DFT results

Q: What does r2SCAN+rVV10//rev-vdW-DF2 give for the (101) face of tetragonal VAl₃ (I4/mmm) (outer planes as cut: Al/Al/V/Al at depths of 0.0/0.9/1.7/2.6 Å, axes: 3.8 × 3.8 × 8.3 Å) (remark: not checked against measurements)?
A: The surface energy per unit area (at mid-range chemical potentials) is 2.13 J m-2.

Q: What does transition-state theory with Eckart tunneling on r2SCAN-D4//ωB97X-D3(BJ) give for the gas-phase reaction Si(OCH3)3(CH2CH2CH3) + Si(OH)(OSiH3)3 → Si(OCH3)2(CH2CH2CH3)(OSi(OSiH3)3) + CH3OH (second reactant: a molecular model of a lone silanol; surface modeled: silica) (remark: not checked against measurements)?
A: The log10 rate constant (cm3 molecule-1 s-1, 100 °C, high-P limit) is -26.3, the log10 rate constant (cm3 molecule-1 s-1, 200 °C, high-P limit) is -24.7, the log10 rate constant (cm3 molecule-1 s-1, 300 °C, high-P limit) is -23.7 and the log10 rate constant (cm3 molecule-1 s-1, 400 °C, high-P limit) is -22.9.

Task: estimate the PBEsol ΔSCF on r2SCAN+rVV10 geometries result for an I atom (bonded to Si) of intact adsorbed SiI4 on amorphous Al2O3 with 7.2 OH per nm² (coverage 0.90 per nm²) (remark: not checked against measurements; one small patch, and a learned potential made the glass; the surface is metastable, as it has a lower form; at best metastable, as a reacted form is lower).
Answer: I 3d5/2 binding energy minus that of I bonded to Si in gaseous SiI₄ -2.99 eV

Q: What does PBE0-D3(BJ)//ωB97X-D3(BJ) give for the reactant complex of the gas-phase protolysis BCl3 + CH3OH → BCl2OCH3 + HCl (singlet) (remark: not checked against measurements)?
A: The ΔH(298 K) relative to separated reactants is -49.3 kJ/mol.

Task: estimate the HSE06 on r2SCAN+rVV10 geometries result for tetragonal (P42/nmc) Hf0.5Zr0.5O2 with uncompensated vacancies on 1.56% of the O sites (clamped to the polar phase's (111) plane at +2% biaxial strain, in its own lowest orientation, one quasi-random Hf16Zr16O63 cell) (remark: not checked against measurements; the tetragonal cell is distorted, and is tetragonal only on average).
Answer: theoretical energy gap (counting any defect levels) 2.19 eV

Q: What does r2SCAN ΔSCF on r2SCAN+rVV10 geometries give for an N atom (in C7H13N2Zr; bonded to 2 C and Zr) of the adsorbed product of the step O-Zr(C5H5)(NMe2)2* + NH3 → O-Zr(C5H5)(NH2)(NMe2)* + HNMe2 (earlier: ZrCp(NMe2)3 binds at O-H and loses NMe2 as HNMe2) on hydroxylated α-cristobalite SiO₂(101) (single silanols, 4.9 OH/nm²) (coverage 0.61 per nm²) (remark: not checked against measurements; the product may have lower forms)?
A: The N 1s core-level shift relative to N bonded to 2 C and Zr in gas-phase ZrCp(NMe2)3 is 0.55 eV, the initial-state part of the N 1s shift (relative to N bonded to 2 C and Zr in gaseous ZrCp(NMe2)3) is 1.06 eV and the final-state (screening) part of the N 1s shift (relative to N bonded to 2 C and Zr in gaseous ZrCp(NMe2)3) is -0.51 eV.

Q: What does r2SCAN + Landauer transport give for F at the Σ11 (113)[11̄0] symmetric tilt grain boundary in fcc Ir (substituting for Ir, 1.17 solute atoms per nm²) (remark: this method missed its lab check on pure metals' clean boundaries)?
A: The added area-specific resistance vs. the undoped boundary is 0.080 fΩ m², the AR is 0.366 fΩ m², the mean electron reflection probability is 42.7 % and the area-normalized Landauer conductance is 1.166 ×10¹⁵ S/m².

Task: estimate the RPBE//rev-vdW-DF2 result for the reaction Al(EtCp)(CH3)* → Al(EtCp)* + CH3* on Al/Co-terminated CoAl(110) (remark: a much lower path may exist).
Answer: activation energy (Ea) relative to the adsorbed reactant state 1.68 eV